First-principles data

Hf2Se3Te (P3m1), As substituting for Te (site 1 of 2), 1 in 8 by r2SCAN+D3(BJ) → cell length a 3.788 angstrom, c 25.42 angstrom, ⟨d⟩ from the doped site to its 3 NNs 2.646 angstrom, ΔV_atom/V_atom -0.924 %
KRuTeO₆ (No. 149) by r2SCAN (remark: not the ground state) → formation energy per atom -1.28 eV/atom